PBEsol run on Au3 Bi1 Sr4 (I4/mmm, #139), substitutional silver on the gold site (site 1 of 2), 1 in 15 finished: density of states within about 0.4 eV of the Fermi energy = 0.490 states/eV per atom
HSE06 run on O8 Si1 Ti3 (Cm, #8), neutral titanium self-interstitial, 36-atom cell, from the pure elements (remark: doubtful: it includes the strain energy of another functional's geometry) finished: formation energy E_f = -0.24 eV
PBEsol run on Sn2Si4CGe5 (R3) finished: c33 = 172.2 GPa, c44 = 37.47 GPa, Poisson's ratio (Voigt–Reuss–Hill average) = 0.266, empirical-model Hv = 6.350 GPa
r2SCAN+SOC run on ordered Hf0.5Ti3.5CN (Pmm2, #25), substitutional silicon on the carbon site (site 2 of 2), 1 in 8 finished: density of states within about 0.4 eV of the Fermi energy = 0.532 states/eV per atom
r²SCAN run on Al8 Fe1 Rh2, (001)-oriented film, about 11 Å thick (on the ordered crystal's own axes), with Si for the outermost Al finished: net magnetic moment μ = 0.22 μB/atom
r²SCAN run on O8 Sr1 Ti4 (R-3m, #166) finished: cell parameter a = 5.895 Å, c = 18.03 Å
r²SCAN run on (1 0 0)-oriented Pu1 Sb1 Te1 surface (P4/nmm, #129), 4.3 Å film finished: highest spin magnetic moment among all atomic sites = 4.891 μB
BLYP run on (1 1 0)-oriented Ag2 S6 Ti1 V2 surface (C2/m, #12), 9.5 Å film finished: WF = 4.97 eV
PET-OMat-S (machine-learned potential) run on Mo4 Ta1 Ti1 (Cmmm, #65) finished: Voigt–Reuss–Hill shear modulus = 79.80 GPa, E_VRH = 213.1 GPa, Poisson's ratio (Voigt–Reuss–Hill average) = 0.335, polycrystalline P-wave velocity = 5.536 km s⁻¹, polycrystalline shear wave velocity = 2.757 km s⁻¹, Debye temperature (elastic) = 364.4 K
PBEsol run on Al1 Cu4 La2 Sn3 (C222, #21) finished: density of states within about 0.4 eV of the Fermi energy = 0.399 states/eV per atom
r²SCAN run on (1 0 0)-oriented Co1 Sc1 Zr2 surface (Pnma, #62), 12.3 Å film finished: surface energy σ = 1.85 J/m^2
r²SCAN run on Mg1 Pd14 Sb1 (P4/mmm, #123), substitutional cadmium on the palladium site (site 1 of 5), 1 in 28 finished: density of states within about 0.4 eV of the Fermi energy = 0.994 states/eV per atom